1. C15 ZrZn2 in Fd-3m, -3% uniaxial strain along [001], other dimensions held: r²SCAN (remark: doubtful: the k-mesh, or the interpolation on it, may be too coarse) electron-phonon coupling constant λ 0.908